Calculated properties

r²SCAN gives a pair made of an aluminum dopant on an yttrium site and a silicon dopant on an yttrium site in cubic O3Y2 (space group Ia-3, cubic) (-1 charge state, at the Y site coordinated by 6 O (2.28 Å) and the one coordinated by 6 O (2.25–2.33 Å)) (remark: such values missed their lab check) an initial-state O 1s core-level binding-energy shift relative to the perfect crystal (single atom 3.6 Å from the defect center, lower value of the 2 inequivalent sites at that distance) of -0.82 eV, an initial-state chemical shift of the oxygen 1s binding energy, referenced to the perfect lattice, for the atom with the higher value of 2 distinct kinds lying 3.6 Å from the centre of the defect of 0.35 eV, an O 1s EB(defective) − EB(pristine) in the initial-state picture for an atom 3.7 Å from the defect centre of -0.11 eV, an O 1s EB(defective) − EB(pristine) in the initial-state picture for an atom 4.6 Å from the defect centre of -1.07 eV and an O 1s EB(defective) − EB(pristine) in the initial-state picture for an atom 5.1 Å from the defect centre of -0.56 eV.